{"formula": "Si(100)-(2×1):H with one H per dimer atom versus amorphous SiO2 with 4.1 OH nm⁻²", "case": "initial uptake of SiH2I2 with no inhibitor, precursor pressure at the surface 10 Pa", "xc": "transition-state theory on r2SCAN+rVV10 (no better than guessing on published processes)", "remark": "this method missed its lab check on sticking probabilities; first steps on ideal surfaces, not a film's selectivity; one patch of a glass that a learned potential made; the limits are for a further step that takes 1 s or no time; the slab has a lower form; this approach missed its lab check on selectivity; uptake on H-terminated Si is rough", "lower limit of log10 of the uptake rate on H-terminated Si over that on SiO2 (250 °C)": -9.2, "lower limit of log10 of the uptake rate on H-terminated Si over that on SiO2 (400 °C)": -6.9, "lower limit of log10 of the uptake rate on H-terminated Si over that on SiO2 (550 °C)": -5.5, "upper limit of log10 of the uptake rate on H-terminated Si over that on SiO2 (250 °C)": -7.4, "upper limit of log10 of the uptake rate on H-terminated Si over that on SiO2 (400 °C)": -5.5, "upper limit of log10 of the uptake rate on H-terminated Si over that on SiO2 (550 °C)": -4.2}